DFT results

We ran HSE06 on PtIrTeSe3 (Pnma) and found that its theoretical Eg^dir is 1.15 eV.
When Y2Hg9Ge4F24 (P-1) (wavelength: 633, thickness: 10) is calculated with r2SCAN+D4, the a* (CIE 1976 L*a*b*) is 2, the CIE 1976 colour parameter b* is 7, the chroma is 7, the α_sol (flat surface) is 46 %, the light transmittance τv of a layer of thickness 10 nm under daylight illumination is 77 % and the width of the hyperbolic energy window is 1.25 eV.
When InTaO2F4 (P21/c) is calculated with HSE06, the ε∞ is 2.97, the frequency of the lowest Γ-point optical mode is -143 cm-1 and the ω_max(Γ) with LO–TO splitting is 991 cm-1.
When Pb2PoTe (I41/amd) is calculated with r2SCAN+rVV10, the ρ is 8.86 g/cc, the energy relative to competing phases is 3 meV/atom and the cohesive energy Ec is 3.20 eV/atom.
When GdIr3O6 (C2/m) is calculated with r²SCAN, the ρ is 10.68 g/cc, the energy relative to competing phases is 235 meV/atom and the cohesive energy Ec is 5.60 eV/atom.
We ran r2SCAN+rVV10 on the (103) surface of GeSiC2 (P-4m2) (remark: may be polar) and found that its surface energy per unit area is 3.16 J m-2.
We ran r²SCAN on BaBeSiSe4 (Ama2) and found that its ρ is 4.28 g/cc, its energy relative to competing phases is 19 meV/atom and its cohesive energy Ec is 4.16 eV/atom.
When CaMgZn4N4(01-12) (P-3m1) is calculated with r²SCAN, the surface energy per unit area is 1.00 J m-2.
When BaHfSe3 (Pnma) (spin-unpolarized) is calculated with r2SCAN+rVV10, the atomic volume is 27.1 A^3/atom.
When PtTe(0001) (R-3m) is calculated with r²SCAN, the surface energy per unit area is 0.13 J m-2.
When Hg5Zn7S12 (P21) is calculated with r2SCANh, the static k value is 11.6.
When LiNiRhSb(101) (P4/nmm) (spin-unpolarized) is calculated with PBEsol, the surface energy per unit area is 1.29 J m-2.
We ran r²SCAN on Lu2Si2O7(010) (P21/c) and found that its ionization potential is 6.99 eV.
We ran r2SCAN+D4 on AsP (R3m) and found that its atomic volume is 19.0 A^3/atom.
We ran linear response in r2SCAN on ZrNb3O (P4/nmm) (spin-orbit: if heavy) and found that its electron-phonon coupling constant λ is 0.93.
We ran r²SCAN on Rb6Cr7Te10 (Amm2) and found that its ρ is 4.38 g/cc and its cohesive energy Ec is 2.95 eV/atom.